Crystal, Symmetry, Case, Functional, Result
PdAu6In, I4/mmm, -, DFT-r2SCAN, bulk modulus K 147 GPa
RbAgTe, P4/nmm, -, HSE06+D3, total magnetic moment per atom 0.0 μB/atom
CaUSb2, R-3m, -, DFT-r2SCAN, volume per atom 32 Å³ per atom
MnCo2As, Fm-3m, (1 1 0) slab, DFT-r2SCAN, WF 4.4 eV
Sc5Zr5N4, P-3m1, (10-16) slab, DFT-r2SCAN, WF 3.2 eV
HgAsO3I, P-1, (0 0 1) slab, r2SCAN+rVV10, surface energy 0.1 J/m²
MgGa3GeN5, Cmc21, -, DD-RSH-CAM with spin-orbit coupling, computed bandgap energy 3.3 eV
Sr2Rh2Zn, P-3m1, -, r2SCAN+rVV10, bulk modulus K 38 GPa